Computed values

We ran ωB97M-V/C-PCM//B3LYP-D4 on the breaking of the Ga-As bond in a cluster model of GaAs, GaCl2(H2O)-AsH2, on reaction with OH⁻ in the aqueous phase (extra explicit H2O: 3, etchant: 1 mol/L, reaction type: hydrolysis) (remark: this method missed its lab check; the change with temperature is unreliable; the metal has fewer neighbors than in many solids, so may react far more easily than its film; the metal may hold too few waters; ωB97M-V's barriers on metals are below measured ones) and found that its log10 of the Eyring rate constant per bond (s⁻¹) at 80 °C and 1 M etchant is -1.5.